Within PBEsol+D3, the (010) surface of K5H3F2 [C2/m] (7.7 Å film) is found to have a surface energy σ of 0.49 J/m^2.

Within PBEsol, the (001) surface of Ni8Sn2Sb [Immm] (5.5 Å film) is found to have a surface energy σ of 2.04 J/m^2.

A 2D slab of Ni3MgF8 [R-3m] (thickness of 2 layers) was studied in vdW-DF, where its maximum local spin moment equals 1.682 μ_B.

Within r2SCAN, Sn3Ca12SiO4 [Im-3m] is found to have a lowest photon energy hν with α ≥ 10 μm⁻¹ of 0.447 eV, a reflectance R at λ = 589 nm of 28.18 %, an index of refraction at 589 nm of 2.994, a k at 589 nm of 0.850, an index of refraction at 193 nm of 1.019 and a k at 193 nm of 1.587.

The Bi(Pd) defect in B2 CuPd (1 of 16 replaced) was studied in r2SCAN+SOC (remark: doubtful), where its D(E) averaged from about 0.4 eV below to about 0.4 eV above EF equals 0.491 states/eV per atom.

The Ni(Al) defect in AlTi4C3 [P6_3/mmc] (x_Ni = 16.7%) was studied in PBEsol, where its D(E) averaged from about 0.4 eV below to about 0.4 eV above EF equals 0.356 states/eV per atom.

Within HSEsol, AlZr4N2 [Cmcm] is found to have a D(E) averaged from about 0.4 eV below to about 0.4 eV above EF of 0.325 states/eV per atom.

The (11-20) surface of Sr3Ni3Ga4 [R3m] (5.1 Å film) was studied in r2SCAN+rVV10, where its D(E) averaged from about 0.2 eV below to about 0.2 eV above EF equals 0.879 states/eV per atom.

Within r2SCAN+D3(BJ), Ti2O3 [Immm] is found to have a D(E) averaged from about 0.4 eV below to about 0.4 eV above EF of 0.482 states/eV per atom.

The As(Se) defect (site 2 of 4) in a sheet of Mo2WSe4Te2 (1 of 12 replaced) was studied in r2SCAN, where its cell length a equals 3.398 angstrom, its b-axis lattice constant equals 17.60 angstrom, its thickness excluding van der Waals radii equals 3.571 angstrom, its ⟨d⟩ from the doped site to its 3 NNs equals 2.562 angstrom and its relative change in area per atom equals -0.199 %.

A (110) film of Hf2Au3Cu (about 7 Å thick, with Hg for the outermost Au) was studied in WC, where its vacuum work function equals 3.92 eV.

Sn substituting for Bi (site 2 of 2) in SrBiO3 [C2/c] (1 in 8) was studied in AM05 (remark: doubtful: it includes the strain energy of another functional's geometry), where its substitutional energy equals -1.46 eV.

The neutral Va(Si) defect in Pd2LuSi2 [I4/mmm] (25-atom simulation cell) was studied in HISS, where its D(E) averaged from about 0.4 eV below to about 0.4 eV above EF equals 0.367 states/eV per atom.

CoRuSi2 [P2_1] was studied in PBEsol, where its cell length a equals 4.561 angstrom, its b-axis lattice constant equals 4.560 angstrom, its lattice parameter c equals 4.567 angstrom, its calculated density equals 7.559 g/cm^3, its average nearest-neighbour interatomic distance equals 2.324 angstrom and its interaxial angle β in the conventional cell equals 90.20 degrees.

Al2IrV [Fm-3m] was studied in LDA, where its elastic stiffness coefficient c12 equals 160.5 GPa, its elastic stiffness coefficient c44 equals 142.8 GPa, its maximum local spin moment equals 1.951 μ_B, its ν (Hill average) equals 0.288, its longitudinal acoustic velocity (polycrystalline average) equals 5.983 km s⁻¹ and its isotropic aggregate VS equals 3.266 km s⁻¹.

Within HSE06, the (110) surface of Ca5PdAu4 [P4/mmm] (5.0 Å film) (remark: doubtful) is found to have a vacuum work function of 2.61 eV.

The Pt(Sn) defect in hexagonal SnFe3 (1 of 6 replaced) was studied in HSE06, where its D(E) averaged from about 0.4 eV below to about 0.4 eV above EF equals 0.335 states/eV per atom, its spin polarisation near the Fermi level equals -29.46 % and its maximum local spin moment equals 3.227 μ_B.

A (10-10) slab of Zn2CdSe3 [P31m] (6.1 Å thick film) was studied in r2SCAN+D3(BJ)-ATM, where its VBM depth below vacuum equals 5.98 eV.

Within r2SCAN, the Pb(V) defect in V2MgO4 [I4_1/amd] (1 of 8 replaced) is found to have a cell length a of 6.024 angstrom, a lattice parameter c of 8.604 angstrom, a ⟨d⟩ from the doped site to its 6 NNs of 2.380 angstrom and an atomic volume change ΔΩ/Ω0 of 6.095 %.

Within BEEF-vdW, the P(Si) defect (site 1 of 2) in MoNbSi2C4 [P3m1] (1 of 8 replaced) is found to have a D(E) averaged from about 0.4 eV below to about 0.4 eV above EF of 0.469 states/eV per atom.

Within r2SCAN+D3(BJ)-ATM, Hf2N [Pnnm] is found to have a formation enthalpy of -1.39 eV/atom.

Within MS-B86bl, a neutral Rh vacancy (11-fold site) in HfRh6SiP3 [P-6] (33-atom cell, from the pure elements) (remark: doubtful: it includes the strain energy of another functional's geometry) is found to have a formation energy E_f of 1.73 eV.

A (110) slab of Al3Ti2 [P4/m] (17.7 Å thick film) was studied in EAM (force field), where its surface energy σ equals 1.50 J/m^2.

A (100) slab of CdK2GeSe4 [I-42m] (11.9 Å thick film) was studied in r2SCAN, where its electron affinity χ equals 3.61 eV.